Simulation summary

HSE03 predicts that InP2N3 (Cm) has a theoretical smallest direct gap of 1.317 eV.
rSCAN predicts that a sheet of InSbSeTe2 (on the lattice of BiSbSeTe2) has a theoretical smallest direct gap of 1.013 eV.